Computed values

* α-cristobalite SiO2(101) with 4.9 single silanols per nm², reaction O-Co(acac)2* + H2O → O-Co(OH)(acac)* + Hacac (co-reactant's ligand exchange; following O-H* + Co(acac)3 → O-Co(acac)2* + Hacac; the grafted Co is bonded to one O and one OH of the surface), 1.63 nm² cell: r2SCAN+rVV10 (remark: this method missed its lab check on barriers; a lower path may exist; a spin crossing wasn't calculated) ΔE‡ (from the adsorbed state) 1.00 eV, barrier for the back reaction of the adsorbed products 0.02 eV
* clean GaP(110) slab, etch step *PH + HF(g) → F (on 1 Ga) + *PH-H (HF splitting its H-F bond; once the site has reacted with 1 HF), 1.25 nm² cell: r2SCAN+rVV10 (remark: not checked against measurements; a higher saddle may lie on the way) barrier height measured from the adsorbed state 1.32 eV, apparent activation barrier relative to the separated reactants 0.25 eV, activation barrier in the reverse direction 0.28 eV
* Si(001) 2x1 (rest of the surface covered with Cl), reaction C2H2(g) → C2H2* (addition to dangling bonds; one C atom bonds to each site) at the two atoms of one dimer (bare Si and bare Si), 2.36 nm² cell: RPBE//r2SCAN+rVV10 (remark: r2SCAN+rVV10 missed its lab check on barriers) intrinsic activation energy (adsorbed state to transition state) -0.01 eV, transition state energy ETS referenced to the non-interacting reactants -0.18 eV, barrier ΔE‡ to the back reaction 2.38 eV
* fluorinated rutile SnO2(110), with 9.3 F per nm², ligand transfer F* + Si(CH3)4 → CH3* + SiF(CH3)3, which hands CH3 to a top Sn atom (originally bonded to 5 O and 1 F), 1.29 nm² cell: rev-vdW-DF2//r2SCAN+rVV10 (remark: r2SCAN+rVV10 missed its lab check on barriers; a higher saddle may lie on the way; a lower path may exist; sensitive to the slab's thickness) barrier height measured from the adsorbed state 1.27 eV, apparent activation barrier relative to the separated reactants 0.76 eV, ETS − E_products(ads) 1.46 eV
* (0001) surface of β-Si₃N₄ terminated by NH₂ (6.0 nm⁻²) and NH (6.0 nm⁻²), etch step (*N)2(*NH)Hf(NH2) + HCl(g) → (*N)2(*NH)HfCl + NH3(g) (HCl replacing NH2; Hf in place of the reacting Si atom; the site also has a dative bond to *NH), 1.50 nm² cell: rev-vdW-DF2//r2SCAN+rVV10 (remark: r2SCAN+rVV10 missed its lab check on barriers; a barrierless path may exist; a higher saddle may lie on the way; the saddle covers only a later part of the step; the saddle may be that of another motion) forward barrier from the starting geometry of the path 0.33 eV, transition state energy ETS referenced to the free reactants -1.49 eV, effective activation energy Ea,eff (largest rise from any state to any subsequent state, desorption included) 0.42 eV
* hydrogen-terminated Ge(111) surface, reaction GeH3SiH3(g) + H* → SiH3* + GeH4(g) (exchange with a surface group; the two bonds swap partners) at a surface Ge atom, 1.25 nm² cell: rev-vdW-DF2//r2SCAN+rVV10 (remark: not checked against measurements) ΔE‡ (from the adsorbed state) 1.94 eV, relative energy of the transition state (zero = separated reactants) 1.73 eV, barrier for the back reaction of the adsorbed products 2.17 eV, Ea,overall incl. desorption (largest energy increase from any state to a later one) 1.94 eV
* hydroxylated α-Al₂O₃(0001) surface bearing 15.3 bridging OH per nm², reaction O-H* + SnMe4 → O-SnMe3* + CH4 (first ligand exchange), 1.37 nm² cell: HSE06-D3(BJ)//r2SCAN+rVV10 (remark: r2SCAN+rVV10 missed its lab check on barriers) intrinsic activation energy (adsorbed state to transition state) 1.89 eV, transition state energy ETS referenced to the non-interacting reactants 1.27 eV, transition-state energy relative to the adsorbed products 2.50 eV, overall ΔE‡ including the desorption step (greatest rise from any state to any that follows it) 1.89 eV
* otherwise unpassivated InN(101̄0) surface, reaction Al(CH3)2* → AlCH3* + CH3* (decomposition of an adsorbed fragment; the group's CH3 moves to a surface In atom that is three or more bonds from its site, and its Al atom bonds to a surface N atom that is two bonds from its site) at two bonded surface atoms (In-H and N-Al(CH3)2), 1.61 nm² cell: HSE06-D3(BJ)//r2SCAN+rVV10 (remark: r2SCAN+rVV10 missed its lab check on barriers) Ea,fwd, largest local-minimum-to-saddle rise 0.14 eV, ΔE‡_rev 0.43 eV
* amorphous HfO2 with 6.7 F per nm², ligand transfer F* + BBr3 → Br* + BFBr2, which hands Br to a top Hf atom (originally bonded to 5 F and 1 O), 1.19 nm² cell: RPBE//r2SCAN+rVV10 (remark: r2SCAN+rVV10 missed its lab check on barriers; no saddle was found; one patch of a glass that a learned potential made; the surface is metastable, as it has a lower form) barrier height measured from the adsorbed state -0.63 eV
* CuCl(110), ligand transfer Cl* + Si(CH3)3(NMe2) → NMe2* + SiCl(CH3)3, which hands NMe2 to a top Cu atom (originally bonded to 3 Cl), 1.60 nm² cell: RPBE//r2SCAN+rVV10 (remark: r2SCAN+rVV10 missed its lab check on barriers; the whole slab distorted, so it may not be the real surface) barrier height measured from the adsorbed state 2.11 eV, apparent activation barrier relative to the separated reactants 2.58 eV, ETS − E_products(ads) 1.37 eV
* unpassivated TiN(100) surface, reaction InMe3 → InMe2* + Me* (dissociative adsorption), 1.16 nm² cell: rev-vdW-DF2//r2SCAN+rVV10 (remark: r2SCAN+rVV10 missed its lab check on barriers; a structure isn't fully relaxed) ΔE‡ (from the adsorbed state) 0.63 eV, relative energy of the transition state (zero = separated reactants) -0.50 eV, ΔE‡_rev 0.06 eV, effective energy barrier (largest climb from any state to any later state on the path) 0.63 eV
* otherwise unpassivated GaSb(110) surface, reaction Cl* + H* → HCl(g) (recombinative desorption) at two bonded surface atoms (Ga-Cl and Sb-H), 1.58 nm² cell: HSE06-D3(BJ)//r2SCAN+rVV10 (remark: r2SCAN+rVV10 missed its lab check on barriers) barrier height 1.37 eV, barrier for the back reaction of the adsorbed products 0.52 eV
* GaN(0001), with NH2 on three in four of the top Ga atoms and NH3 on the rest, etch step *Ga + *NH2 + HCl(g) + H2O(g) → *Ga-Cl + H2O(g) + NH3(g) (HCl turning NH2 into NH3, with H2O as the proton's relay), 1.05 nm² cell: ωB97M-V//r2SCAN+rVV10 (remark: not checked against measurements; the polar slab has an unscreened field; the saddle may be that of another motion) activation barrier from an intermediate 1.18 eV, apparent activation barrier relative to the separated reactants -0.16 eV, ETS − E_products(ads) 1.66 eV
* SiOₓ (amorphous, x = 1.75, cell formula Si₄₀O₇₀), reaction Si-Si + H2 → Si-H + H-Si of one molecule with one Si-Si bond, at the bond with the lowest transition state found: r2SCAN+rVV10 (remark: barely checked against measurements; the glass is a bond-switching model; probably about 0.2 eV too low, to judge by coupled cluster on molecules) E_act with respect to the molecule's most favorable state next to the bond 2.36 eV
* Si₀.₅Ge₀.₅(100)(2×1) with two H per dimer (one on each atom), etch step (*Ge)(*Si)(*SiH)GeF + HF(g) + H2O(g) → (*Ge)(*SiH)GeF2 + *SiH + H2O(g) (HF breaking the Ge-Si back bond, with H2O as the proton's relay), at the Ge that starts bonded to F at 1.77, Si at 2.40, Si at 2.47 and Ge at 2.44 Å, whose 2.40 Å bond breaks, 1.22 nm² cell: HSE06-D3(BJ)//r2SCAN+rVV10 (remark: r2SCAN+rVV10 missed its lab check on barriers; one random arrangement of the alloy) barrier height ΔE‡ above the adsorbed pre-reaction complex 1.96 eV, transition state energy ETS referenced to the free reactants 0.99 eV, transition-state energy relative to the adsorbed products 1.33 eV
* WO₃ glass, reaction W-O + H2S → W-SH + H-O of one molecule with one W-O bond, at one 1.7 Å bond picked for a low transition state, with the attacked W bonded to 4 O, and the leaving O to 1 W: PBE0-D3(BJ) on r2SCAN+rVV10 geometries (remark: barely checked against measurements; a learned potential made the glass; other bonds change too; its cells are open ones, with large voids; probably about 0.2 eV too low, to judge by coupled cluster on molecules; the search is unsure in glasses with a metal; includes the molecule's move from another atom, where it may react more easily; the attacked bond doesn't fully break) E_act with respect to the molecule's most favorable state next to the bond 0.59 eV
* InGaZnO₄ glass, reaction Ga-O + CH3OH → Ga-OCH3 + H-O of one molecule with one Ga-O bond, at one 1.86 Å bond picked as typical, with the attacked Ga bonded to 5 O, and the leaving O to 2 Ga, 1 In and 1 Zn at angles of 91°, 100° and 158° to the bond: r2SCAN+rVV10 (remark: barely checked against measurements; a learned potential made the glass; other bonds change too; probably about 0.2 eV too low, to judge by coupled cluster on molecules; the search is unsure in glasses with a metal; the attacked bond doesn't fully break) E_act with respect to the molecule's most favorable state next to the bond 0.79 eV
* otherwise clean GaAs(001)-c(4×4)α, reaction H2(g) + Cl* → H* + HCl(g) (exchange with a surface group; the molecule's H atom bonds to the surface group's Cl atom, and the rest of the molecule stays on the surface) at a surface Ga atom, a neighbouring As bears H, the dimer is the middle one of its block, 1.28 nm² cell: r2SCAN+rVV10 (remark: not checked against measurements) ΔE‡ (from the adsorbed state) 1.55 eV, relative energy of the transition state (zero = separated reactants) 1.47 eV, barrier for the back reaction of the adsorbed products 0.58 eV, Ea,overall incl. desorption (largest energy increase from any state to a later one) 1.55 eV
* otherwise clean Ge(111)-2x2 adatom structure, reaction CH3* + H* → CH4(g) (recombinative desorption) at an adatom and the nearest rest atom (Ge-CH3 and Sn-H), 1.66 nm² cell: HSE06-D3(BJ)//r2SCAN+rVV10 (remark: r2SCAN+rVV10 missed its lab check on barriers) barrier height 2.28 eV, barrier for the back reaction of the adsorbed products 2.45 eV
* ZnSnO₃ glass, reaction Sn-O + H2O → Sn-OH + H-O of one molecule with one Sn-O bond, at one 2.02 Å bond picked for a low transition state, with the attacked Sn bonded to 5 O, and the leaving O to 1 Zn and 2 Sn at angles of 117° and 141° to the bond: rev-vdW-DF2 on r2SCAN+rVV10 geometries (remark: barely checked against measurements; a learned potential made the glass; other bonds change too; probably about 0.2 eV too low, to judge by coupled cluster on molecules; the search is unsure in glasses with a metal; includes the molecule's move from another atom, where it may react more easily) E_act with respect to the molecule's most favorable state next to the bond 0.46 eV
* fluorinated β-Ga₂O₃ (010) surface with an F coverage of 11.6 nm⁻², ligand transfer F* + SiCl(CH3)3 → Cl* + SiF(CH3)3, which hands Cl to a top Ga atom (originally bonded to 3 F and 2 O), 1.37 nm² cell: RPBE//r2SCAN+rVV10 (remark: r2SCAN+rVV10 missed its lab check on barriers; the surface is metastable, as it has a lower form) barrier height measured from the adsorbed state 0.65 eV, apparent activation barrier relative to the separated reactants 0.86 eV, ETS − E_products(ads) 1.14 eV